Calculated properties

With hybrid DFT (HSE06), we obtain for the neutral point defect Se_Sb (next to 1 Se and 5 Te) in a sheet of BiSb3Se3Te3 (20 atoms/cell) (remark: doubtful: a missing or small moment may come from starting with too little spin, or none) a WF of 5.6 eV.
With DFT (PBE), we obtain for P substituting for N in TaN (P63/mmc) (1 in 18) a ΔE_sub of 3.7 eV.
Calculations on rhombohedral InGa2Al2As5 (R3m, no. 160) with DFT (PBEsol) yield a calculated bandgap energy of 0.4 eV.
With MEAM (force field), we obtain for a (10-10)-oriented rhombohedral iron palladium surface (R-3m, no. 166) (4.7 Å thick) a surface formation energy of 2.0 J m-2.
Calculations on cubic Pb4Se3S (Pm-3m, no. 221) with DFT (r2SCAN) yield a Debye temperature derived from elastic moduli of 208.3 K.
Calculations on a two-dimensional (2D) nanosheet of WRe2S3Se3 with DFT (PBEsol) yield an average nearest-neighbor distance of 2.415 angstrom, a z_max − z_min of the atomic positions of 3.440 angstrom, a cell length a of 3.097 angstrom, a cell length b of 17.30 angstrom and an average distance from Re to its 6 nearest neighbors of 2.452 angstrom.
Calculations on a (11-20)-oriented rhombohedral Al2CS surface (R3m, no. 160) (10.4 Å thick) with HSE06@PBE yield a calculated minimum direct energy gap of 1.822 eV.
With DFT (LDA), we obtain for orthorhombic YScAlN3 (Pmmm, no. 47) (remark: doubtful) an electron effective mass of 0.30 mₑ.